Simulation summary

Within r2SCAN, CaRh2GaSi (P4/nmm) is found to have an enthalpy of formation of -0.9 eV/atom.
BaPt5Ga2 (Immm) was studied in r2SCAN, where its enthalpy of formation equals -0.7 eV/atom.
Cs3NaV2Cl9 (C2/m) was studied in r²SCAN+U+rVV10, where its enthalpy of formation equals -2.0 eV/atom.
Within r²SCAN+rVV10, CuPtCl5 (C2/c) is found to have an enthalpy of formation of -0.6 eV/atom.
Within r2SCAN, YScRuO6 (P-31c) is found to have an enthalpy of formation of -2.5 eV/atom.
Within r2SCAN, Y8RuPd2 (C2/m) is found to have an enthalpy of formation of -0.4 eV/atom.
Ti6CrCo5 (Cmmm) was studied in r2SCAN, where its enthalpy of formation equals -0.3 eV/atom.
Within r²SCAN+rVV10, K3Hg2Cl7 (I4/mmm) is found to have an enthalpy of formation of -1.5 eV/atom.
Within r2SCAN, Mn2FeZn (P4mm) is found to have an enthalpy of formation of 0.0 eV/atom.
Within r2SCAN, Sr2Ag3GaAl4 (P-4m2) is found to have an enthalpy of formation of -0.3 eV/atom.
Within r2SCAN, Y2Pt (Pnma) is found to have an enthalpy of formation of -1.0 eV/atom.
CaV2O(PO4)2 (Pnma) was studied in r²SCAN+U, where its enthalpy of formation equals -2.8 eV/atom.